[r2SCAN meta-GGA] orthorhombic Ca₄Mg₂Sr₅ (Pbam): distance between the nearest calcium and magnesium atoms = 3.59 Å, distance between the nearest strontium and magnesium atoms = 3.61 Å, distance between the nearest strontium and calcium atoms = 4.05 Å
[r2SCAN meta-GGA] monoclinic Ca₈PdRh₂ (Cm): Ca 3d contribution to N(E_F) in states per eV per Ca atom = 0.45, Rh 4d contribution to N(E_F) in states per eV per Rh atom = 0.22, Pd 4d contribution to N(E_F) in states per eV per Pd atom = 0.089
[r2SCAN meta-GGA] V2Ni13 (P-1): computed band-gap energy = 0.00 eV
[r2SCAN+U] cubic Ca₃Mn₂O₁₂V₃ (Ia-3d): Ca 3d contribution to N(E_F) in states per eV per Ca atom = 0.026, Mn 3d contribution to N(E_F) in states per eV per Mn atom = 0.071, V 3d contribution to N(E_F) in states per eV per V atom = 1.27, O 2p contribution to N(E_F) in states per eV per O atom = 0.14
[r2SCAN meta-GGA] monoclinic Ni₅Sb₂ (C2/m): density of states at the Fermi energy including spin-orbit interaction = 0.73 per eV per atom
[r2SCAN meta-GGA] Sc4C2O (R-3m): average imaginary part of the interband relative permittivity (800–2500 nm) = 12
[r2SCAN meta-GGA] tetragonal CePa₈ (I4/mmm): ħω_p = 7.00 eV, root-mean-square Fermi velocity = 5.31 ×10⁵ m/s, electrical resistivity times electron MFP = 5.58 ×10⁻¹⁶ Ω m², smallest principal plasma frequency = 6.98 eV, maximum plasma frequency = 7.00 eV, product of resistivity and electron mean free path along the most favourable axis = 5.55 ×10⁻¹⁶ Ω m²
[r2SCAN shifted to the HSE06 gap] rhombohedral O₃Rb₂Sn₂ (R-3m): computed optical absorption onset relative to E_g = 0.02 eV, E_onset (direct absorption, α = 10/μm) = 3.06 eV, direct absorption coefficient at 589 nm = 4.4 per μm, ideal solar cell efficiency η (thickness L = 0.5 μm, direct absorption) = 27.0 %
[r2SCAN meta-GGA] Ba2Pt4Sn3As (P-4m2): imaginary part of the dielectric constant due to interband transitions at 3 eV = 7.1, imaginary part of the dielectric constant due to interband transitions at 5 eV = 7.4
[r2SCAN+U+rVV10] monoclinic Cl₆TiTl₃ (P2₁/c): effective electron mass at 20° to the [101] direction = 6.6 mₑ, m_e* along b = 6.8 mₑ, effective electron mass at 14° to the [10−1] direction = 8.9 mₑ
[HSE06 hybrid DFT] triclinic CrFLiO₄P (P-1): computed band-gap energy = 4.20 eV
[r2SCAN meta-GGA] cubic CrCs₂H₆Rb (Fm-3m): net spin moment = 0.00 μB/atom